Within HSE06, TlCuAu₂S₂ (space group C2/m, no. 12) is found to have a computed smallest direct band-gap energy E_g,dir of 1.70 eV, a volumetric mass density of 7.47 g/cm^3 and a formation energy with respect to competing phases of 18 meV per atom.
Within PBE, MnFeGe₃ (space group P3m1, no. 156) is found to have an average volume per atom of 14.9 Å³/atom.
U₃Rh₄Ge₄ (space group Immm, no. 71) was studied in r2SCAN, where its formation energy from the elements equals -0.72 eV/atom.
Mn₅As₂Te₂ (space group P-3m1, no. 164) was studied in r2SCAN+rVV10, where its maximum local magnetic moment equals 4.39 μB, its J_s equals 0.00 T and its magnetic energy difference ΔE = E_other − E_FM (lowest-energy other order) equals -328 meV per magnetic atom.
Within r2SCAN+rVV10, europium fluorochloride (space group P4/nmm, no. 129) is found to have a computed band-gap energy of 0.96 eV.
Within PBE, Zn₂MnO₄ (space group Imma, no. 74) is found to have a bulk modulus of 154 GPa.
CsLaAl₄Si₄ (space group P-3m1, no. 164) was studied in r2SCAN, where its average volume per atom equals 24.4 Å³/atom.
LiCrTcO₄ (space group Cmc2₁, no. 36) was studied in r2SCAN+U, where its formation energy from the elements equals -2.10 eV/atom.